Calculated properties

Experimentally, bulk HfO2 (monoclinic, P21/c) has a band gap of 6.0 eV (approximate). DFT (PBEsol) predicts that the (001) surface of monoclinic HfO2 (P21/c) (5.2 Å film) has a calculated VBM–CBM gap of 4.29 eV.